Computed values

We ran PBE+U on yttrium cobalt titanium oxide (Y2CoTiO6) (space group P21/c) and found that its magnetic moment per atom is 0.00 μB per atom.
When zeta-dimanganese nitride (space group Pbcn) is calculated with DFT-PBEsol, the magnetic moment per atom is 1.34 μB per atom.
When unstrained CoFe2O4 (spinel, Fd-3m) is measured, the saturation moment per atom is 0.524 μB. We ran LAK on CoFe2O4 (cobalt ferrite) (space group Fd-3m) (under biaxial strain of +1.5% in the (001) plane) and found that its magnetic moment per atom is 1.86 μB per atom.
We ran DFT-PBEsol on Cd4Fe4CO (space group Pmmm) and found that its magnetic moment per atom is 1.05 μB per atom.
We ran DFT-r2SCAN on FePd2Pt intermetallic (space group Pmmm) and found that its magnetic moment per atom is 1.05 μB per atom.
We ran DFT-HSE06 on hafnium zirconium chromium nitride (HfZrCrN3) (space group P3m1) (uniaxial [1-100] strain of +1.5%) and found that its magnetic moment per atom is 0.00 μB per atom.
We ran LDA+U on Fe2OF3 (space group Cmcm) (remark: not the ground state) and found that its magnetic moment per atom is 1.50 μB per atom.
When PbCaFeTaO6 (space group F-43m) (under an applied pressure of 3 GPa) is calculated with LAK, the magnetic moment per atom is 0.21 μB per atom.
We ran PBE+U on MgMnC2O6 (space group R-3) and found that its magnetic moment per atom is 0.50 μB per atom.
We ran rev-vdW-DF2 on CrNbS2Se2 (space group P2/m) (uniaxial [010] strain of -2.4%) and found that its magnetic moment per atom is 0.40 μB per atom.
We ran DFT-PBE on LiFeP2O7 (lithium iron(III) pyrophosphate) (space group P21) (-3% strain along the [001] axis, no transverse cell relaxation) (remark: not the ground state) and found that its magnetic moment per atom is 0.45 μB per atom.
When Fe3Co2Ni intermetallic (space group P4/mmm) is calculated with WC, the magnetic moment per atom is 2.07 μB per atom.
We ran DFT-PBE on ScCrO3 (scandium chromite) (space group R3c) and found that its magnetic moment per atom is 0.60 μB per atom.
We ran LDA+U on Mn2OS (space group P21/m) (under biaxial strain of -2.4% in the (100) plane) and found that its magnetic moment per atom is 0.00 μB per atom.
When unstrained Fe3NiN (Pm-3m) is measured, the saturation moment per atom is 1.44 μB. We ran BLYP on antiperovskite Fe3NiN (uniaxial [110] strain of +1.5%) and found that its magnetic moment per atom is 1.56 μB per atom.
When cobalt magnesium oxide (CoMg5O6) (space group P3m1) is calculated with DFT-PBEsol, the magnetic moment per atom is 0.25 μB per atom.
When an ultrathin sheet of TiBr3 (titanium tribromide) is calculated with WC, the magnetic moment per atom is 0.25 μB per atom.
We ran revPBE on B2 NiMn (space group Pm-3m) (-4.5% uniaxial strain along [111], other dimensions held) and found that its magnetic moment per atom is 2.20 μB per atom.
When iron scandium indium sulfide (Fe2ScIn3S8) (space group R-3m) is calculated with PW91, the magnetic moment per atom is 0.57 μB per atom.
We ran DFT-r2SCAN on rubidium silver cobalt oxide (RbAg7Co2O6) (space group C2/m) and found that its magnetic moment per atom is 0.00 μB per atom.
When NiN6H12O4 (space group C2/m) (uniaxial [010] strain of +3.6%) is calculated with rev-vdW-DF2, the magnetic moment per atom is 0.09 μB per atom.
We ran DFT-r2SCAN on VNi2AlO6 (space group R3) and found that its magnetic moment per atom is 0.40 μB per atom.
We ran RPBE on WCrO4 (space group Cmmm) and found that its magnetic moment per atom is 0.00 μB per atom.
When NaCuMnO2 (space group Pnma) is calculated with PBE+U, the magnetic moment per atom is 0.00 μB per atom.
We ran DFT-PBE on tungsten vanadium antimonide (WVSb2) (space group P-6m2) and found that its magnetic moment per atom is 0.12 μB per atom.
When a sheet of VSe2 (-0.5% uniaxial strain along a shortest lattice vector) is calculated with DFT-PBE (remark: not the ground state; doubtful), the magnetic moment per atom is 0.20 μB per atom.
We ran DFT-r2SCAN on B2 CuZr (remark: doubtful) and found that its magnetic moment per atom is 0.00 μB per atom.
When titanium niobium iodide (TiNbI8) (space group C2) is calculated with DFT-HSE06, the magnetic moment per atom is 0.10 μB per atom.
We ran DFT-HSE06 on a sheet of CoI2 (on the lattice of FeI2) (remark: doubtful: the run may have ended in a false, metastable or unconverged electronic or spin state) and found that its magnetic moment per atom is 0.33 μB per atom.
When Mn2CoB2O6 (space group Pnnm) is calculated with DFT-r2SCAN, the magnetic moment per atom is 0.00 μB per atom.
We ran DFT-PBEsol on CuNi (space group P-6m2) (on the lattice of PdNi) (remark: doubtful) and found that its magnetic moment per atom is 0.07 μB per atom.
We ran DFT-PBEsol on vanadium niobium oxide (VNbO4) (space group P21) and found that its magnetic moment per atom is 0.33 μB per atom.